{"formula": "In2AlGa3Se6", "sg": "P-1", "case": "P-1 order with 20% unlike pairs", "xc": "GW (G0W0 from PBEsol)", "computed band gap [eV]": 1.50}
{"formula": "iron antimonate", "sg": "I41md, #109", "case": "NM calculation", "xc": "HSE06", "computed band gap [eV]": 0.00}